Simulation summary

LDA run on ScAgSe2 (space group R3m), +1.5% uniaxial strain along [0001] finished: volume = 22.3 Å³/atom